{"compound": "first intermediate in the aqueous cleavage of the Si-N bond of Si(OPO(OH)2)(OH)2-NHSiH3 (a cluster model of nitride in phosphoric acid) by two HF", "system": "3 further explicit waters, etchant at 1 mol/L, its parts already together, associative path; at this point: adduct", "method": "B3LYP-D4/C-PCM", "interatomic distance r(Si-N) for the bond to the departing group [Å]": 1.716, "interatomic distance between Si and F in the new bond [Å]": 1.710, "entering group–reaction centre–leaving group bond angle [°]": 93}
{"compound": "Si3N4(0001) (beta phase) with surface concentrations of 6.0 × 10¹⁴ F/cm² and 6.0 × 10¹⁴ NH/cm²", "system": "ligand transfer F* + In(CH3)3 → CH3* + InF(CH3)2, which hands CH3 to a top Si atom (originally bonded to 3 N and 1 F), 1.50 nm² slab cell", "method": "ωB97M-V//r2SCAN+rVV10 with a CCSD(T) cluster correction", "remark": "r2SCAN+rVV10 missed its lab check on barriers; a higher saddle may lie on the way", "ΔE‡ relative to the adsorbed state [eV]": 1.88, "TS energy relative to separated reactants [eV]": 1.29, "energy barrier of the back reaction from the adsorbed products [eV]": 1.59, "maximum energy climb along the path through desorption, from any state to a later one [eV]": 1.88}
{"compound": "Pca2₁ HfO2 with Mg on 3.12% and Mo on 3.12% of the cation sites", "system": "0 GPa, Hf30MgMoO64 quasirandom supercell, single configuration, single domain, 1-axis on the long axis, 3-axis on the polarization vector as defined from cubic fluorite", "method": "GGA-PBEsol", "remark": "not checked against measurements", "C11 [GPa]": 359, "C22 [GPa]": 382, "C33 [GPa]": 376, "C23 [GPa]": 124, "C13 [GPa]": 106, "C12 [GPa]": 138}
{"compound": "hafnon (HfSiO4)", "system": "fluorine–boron defect pair (F_{O}–B_{Si}), charge -1, spin 1/2, about Cs symmetry, nucleus: O with 1 B at 1.46 Å and 2 Hf at 2.09 to 2.21 Å, 1.46 Å from the atom with the most spin, mean of 2 alike", "method": "HSE06 hybrid DFT", "remark": "this charge is never the stable one", "oxygen-17 hyperfine interaction tensor eigenvalue closest to zero [MHz]": -22.7, "intermediate-magnitude principal value of the ¹⁷O hyperfine tensor [MHz]": -23.2, "¹⁷O principal hyperfine coupling constant (largest in magnitude) [MHz]": -39.2, "core spin-polarisation contribution to A_iso(¹⁷O) [MHz]": 3.15}
{"compound": "amorphous indium gallium zinc oxide with an atomic ratio of In:Ga:Zn = 10:1:1", "system": "In atom (with a share of the trapped electrons; neighbours O at 2.14, 2.14, 2.17 and 2.20 Å; nearest metal Ga at 2.76 Å; 1.41 Å from the defect) at an O vacancy (charge 0; the missing O was bonded to 2 In, 1 Ga and 1 Zn; nearest metals In at 1.4 Å, Ga at 1.7 Å, In at 2.5 Å, Zn at 2.6 Å and In at 3.5 Å)", "method": "r2SCAN meta-GGA", "remark": "a learned potential made the glass", "increase in s-electron count within the atomic sphere relative to the same atom without the defect": 0.10}
{"compound": "Zn_3/(2×1)-O/Mo(110) (θ_O = 0.5 ML, O at 3-fold hollow sites)", "system": "lowest-lying isomer found, unreacted with the support", "method": "r2SCAN+rVV10", "remark": "this method missed its lab check", "average adatom–adatom binding energy per atom of the cluster, isolated-adatom reference (positive = attractive) [eV]": 0.28, "detachment energy of one atom to an isolated adatom [eV]": 0.43, "per-atom energy with the bulk metal as zero [eV]": 0.32, "average binding energy per atom of the supported cluster, free-atom reference (positive = bound) [eV]": 1.36}
{"compound": "an extra C atom in amorphous WN", "system": "in one cell, at the highest saddle of the easiest endless path, with nearby atoms N 1.81, W 2.02, W 2.06, W 2.08, W 2.14, W 2.28 Å away, without zero-point energy", "method": "PBEsol on rescaled r2SCAN geometries", "remark": "not checked against measurements; an unconverged hop may be higher; for H in metallic glasses such barriers are mostly above the measured ones; a learned potential made the glass", "activation energy for permeation per atom, referenced to carbon in diamond [eV]": 3.41}
{"compound": "α-cristobalite SiO2(101) slab terminated by 4.9 single Si–OH groups per nm² of surface", "system": "etch step (*O)3Si(CH3) + CF3(g) → (*O)3Si(CH2•) + CHF3(g) (CF3• taking H), A_cell = 1.63 nm²", "method": "HSE06-D3(BJ)//r2SCAN+rVV10", "remark": "this method missed its lab check on barriers; a barrierless path may exist; semilocal DFT tends to lower or remove radicals' barriers", "intrinsic activation barrier (referenced to the adsorbed reactants) [eV]": 0.57, "barrier height relative to the separated reactants [eV]": 0.37, "energy barrier for the back reaction from the adsorbed product complex [eV]": 0.70, "overall activation barrier including desorption (largest uphill energy difference from any state to a later one) [eV]": 0.57}
{"compound": "aqueous cleavage of the Ge-Ge bond of Ge(OH)-Ge at a corner of a ten-atom cage cut from germanium and capped with H, as on a (111) face (a cluster model of germanium) by water", "system": "+3 explicit H2O, pure H2O, associative", "method": "PBE0-D3(BJ)/SMD//B3LYP-D4", "remark": "this method missed its lab check; no saddle was found, so a constrained structure stands in for it; in ωB97M-V/SMD it lies below a neighboring minimum, so is no barrier from that side", "ΔG‡ of TS2 (Ge–Ge scission, 25 °C) measured from the separated reactants [kJ/mol]": 136.3}
{"compound": "amorphous indium gallium zinc oxide with an atomic ratio of In:Ga:Zn = 1:2:1", "system": "O atom (bonded to 3 Ga; 3.61 Å from the defect) at an O vacancy holding one H (charge +1; as H on metal; the missing O was bonded to 1 In and 2 Zn; nearest metals Zn at 1.9 Å, In at 1.9 Å, Zn at 1.9 Å, Ga at 3.5 Å and Ga at 3.7 Å)", "method": "HSE06 on r2SCAN geometries", "remark": "such values missed their lab check; a learned potential made the glass; includes a lasting rearrangement of the glass", "¹⁷O quadrupolar coupling constant C_Q [MHz]": 4.29}
{"compound": "gas-phase dissociation MoCl5(hmds) → MoCl5 + hmds", "system": "hmds: bis(trimethylsilyl)amido", "method": "B2GP-PLYP-D3(BJ)//ωB97X-D3(BJ)", "remark": "not checked against measurements; the double hybrid and the other functionals disagree", "BDE at 0 K [eV]": 2.16}
{"compound": "gaseous Pd(NH2)(hfac)⁺", "system": "cation of: amido(hexafluoroacetylacetonato)palladium", "method": "ωB97M-V//ωB97X-D3(BJ)", "multiplicity of the most stable spin state": 2}
{"compound": "GaN", "system": "vacancy–magnesium defect pair (V_{Ga}–Mg_{Ga}), spin magnetic moments of 0 and 1 μB in charge states 0 and -1, respectively, metastable in charge state -1", "method": "r2SCAN meta-GGA", "remark": "the spin is unsure; this method missed its lab check", "acceptor ionization energy (0/-) [eV]": 1.26, "(0/-) acceptor level below the conduction band [eV]": 1.11}
{"compound": "the reaction Ir(CH2CHCHCH2)(Cp)* → Ir(CH2CHCHCH2)* + (Cp)* on Ir(111) precovered with 7.4 O per nm²", "system": "1.61 nm² cell", "method": "RPBE//rev-vdW-DF2", "remark": "DFT didn't follow the whole path; the reactant is unbound in this method, so this means little", "barrier height from the adsorbed reactant to the transition state [eV]": 1.53}
{"compound": "gaseous SiCl3(iPr-amd)⁻", "system": "doublet, anion of: trichloro(N,N'-diisopropylacetamidinato)silane", "method": "ωB97X-D3(BJ)", "widest Cl–Si–N angle [°]": 155, "∠N–Si–N [°]": 74}
{"compound": "amorphous In-Zn mixed oxide with a molar In-to-Zn ratio of 5:1", "system": "O atom (bonded to 3 In and 1 Zn; 3.71 Å from the defect) at interstitial H (charge +1; as a hydroxyl; nearest metals In at 2.6 Å, In at 2.7 Å, In at 2.8 Å, In at 2.9 Å and In at 3.1 Å)", "method": "r2SCAN meta-GGA", "remark": "such values missed their lab check; a learned potential made the glass", "¹⁷O quadrupolar coupling constant C_Q [MHz]": 3.14, "EFG asymmetry parameter η": 0.32}
{"compound": "cubic Y2O3", "space_group": "Ia-3", "system": "Zr on Y's site next to Zr on Y's site, charge -1, spin 1/2, on the Y site with 6 O at a mean 2.28 Å and the Y site with 6 O at a mean 2.28 Å, about C1 symmetry, nucleus: Zr with 6 O at 2.10 to 2.81 Å, part of the defect, 3.49 Å from the atom with the most spin", "method": "HSE06 hybrid DFT", "remark": "hardly checked against measurements for such a metal; much of the isotropic part may be the PAW potential's error; the isotropic part is numerically unsure by about 3 MHz; the orbital term is left out, and may be large; the isotropic part lacks core polarization", "isotropic component of the ⁹¹Zr hyperfine tensor [MHz]": -2.63}
{"compound": "gas-phase dissociation IrCp(CO)(NCMe) → IrCp(NCMe) + CO", "system": "NCMe: acetonitrile", "method": "B2GP-PLYP-D3(BJ)//ωB97X-D3(BJ)", "remark": "not checked against measurements", "BDE at 0 K [eV]": 1.86}
{"compound": "amorphous indium gallium zinc oxide with an atomic ratio of In:Ga:Zn = 4:1:1", "system": "In atom (neighbours O at 2.11, 2.13, 2.15, 2.15 and 2.19 Å; H at 1.95 Å; nearest metal In at 2.98 Å; 1.95 Å from the defect) at an O vacancy holding two H (charge +2; as one H on metal and a hydroxyl; the missing O was bonded to 4 In; nearest metals In at 2.1 Å, In at 2.3 Å, In at 2.5 Å, In at 2.6 Å and Ga at 3.3 Å)", "method": "HSE06 ΔSCF on r2SCAN geometries", "remark": "not checked against measurements; a learned potential made the glass; without the cell's charged background, about 0.2 eV higher per unit of positive charge", "E_B(In 3d) − ⟨E_B(In 3d, defect-free film)⟩ [eV]": 0.19}
{"compound": "amorphous Ga-Zn mixed oxide with a molar Ga-to-Zn ratio of 2:1", "system": "O atom (bonded to 1 Ga and 3 Zn; 3.29 Å from the defect) at interstitial H (charge +1; as a hydroxyl; nearest metals Zn at 2.4 Å, Ga at 2.4 Å, Ga at 2.5 Å, Zn at 2.6 Å and Ga at 2.7 Å)", "method": "HSE06 on r2SCAN geometries", "remark": "such values missed their lab check; a learned potential made the glass", "¹⁷O quadrupolar coupling constant C_Q [MHz]": -1.57}
{"compound": "initially bare tetragonal SrTiO3(001), TiO2-ended, after replacing 2.5 O per nm² by S", "system": "1.21 nm² slab cell", "method": "r2SCAN+rVV10", "remark": "a rebuilt layer, which a real surface needn't reach; from a provisional projection", "average Ti-O back-bond ICOHP before surface modification (bonds that stay intact, surface Ti that receives 1 added S) [eV]": -4.84, "mean ICOHP of the intact Ti–O back bonds after modification, for surface Ti bonded to 1 added S [eV]": -5.30}
{"compound": "hydroxylated α-Al2O3(0001), with 15.3 bridging OH per nm²", "system": "O atom (in C8H11O2Si; bonded to C and Si; accepting an H bond from O; one of 2 alike) of the adsorbed product of the step O-H* + SiPh(OMe)3 → O-SiPh(OMe)2* + MeOH, coverage 0.73 per nm²", "method": "r2SCAN ΔSCF on r2SCAN+rVV10 geometries", "remark": "not checked against measurements; the product may have lower forms", "initial-state part of the O 1s shift (relative to O bonded to C and Si in gaseous SiPh(OMe)3) [eV]": 0.05}
{"compound": "HfO2", "space_group": "Pca21, orthorhombic", "system": "hydrogen–vacancy defect pair (H_{i}–V_{O}), charge -1, at a 4-fold site of O, C1 symmetry, local vibrational mode: the 2nd highest of 3", "method": "RPBE at r2SCAN's lattice", "vibrational frequency in the harmonic approximation [cm^-1]": 1391}
{"compound": "otherwise clean GaP(001)-2×4 with mixed dimers", "system": "reaction AsH3(g) + Cl* → AsH2* + HCl(g) (exchange with a surface group; the molecule's H atom bonds to the surface group's Cl atom, and the rest of the molecule stays on the surface) at a surface Ga atom, one P neighbour carrying H, 2.36 nm² slab cell", "method": "rev-vdW-DF2//r2SCAN+rVV10", "remark": "not checked against measurements; the barrier may be largely the molecule's release from another site", "transition-state energy above the adsorbed reactants [eV]": 1.06, "E_TS relative to the separated reactants [eV]": 0.43, "reverse barrier (from the adsorbed state) [eV]": 1.16, "largest energy rise from any state to any later state along the reaction coordinate, including product desorption [eV]": 1.26}